Simulation summary

formula  system  theory  remark  result
an O vacancy with added S near the interface of amorphous Al2O3 on amorphous InGaZnO4  0.6 Å into the amorphous Al2O3 from interface 1  HISS  one site in one model; not checked against measurements  Eb(S) at constant q = 0 (vs. free S atom, Eb > 0 means bound) 5.56 eV
O vacancy with added S near the amorphous SiO2/amorphous InGaZnO4 interface (model 2)  0.5 Å into the amorphous InGaZnO4 from interface 1  DFT-r2SCAN  one site in one model; includes a wider rearrangement of the stack; not checked against measurements  Eb(S) at constant q = +1 (vs. free S atom, Eb > 0 means bound) 3.82 eV; Eb(S) at constant q = 0 (vs. free S atom, Eb > 0 means bound) 5.48 eV
a Si dangling bond (backed by one Ge, one O and one Si) with added S near the interface of HfO2/SiO2 on Si0.75Ge0.25(001) strained to Si  0.6 Å into the Si0.75Ge0.25 from interface 1, the upper (001) face of Si0.75Ge0.25 against SiO2  DFT-r2SCAN  one site in one model; the site was built around H, so may be tight; a lower structure may be missing; the passivant also bonds to other atoms; the defect moves or rebonds away from this site; not checked against measurements  Eb(S) at constant q = +1 (vs. free S atom, Eb > 0 means bound) 3.77 eV
an O vacancy with added S near the interface of amorphous Al2O3 on amorphous InGaZn4O7  0.1 Å into the amorphous Al2O3 from interface 1  DFT-r2SCAN  one site in one model; includes a wider rearrangement of the stack; not checked against measurements  Eb(S) at constant q = 0 (vs. free S atom, Eb > 0 means bound) 5.00 eV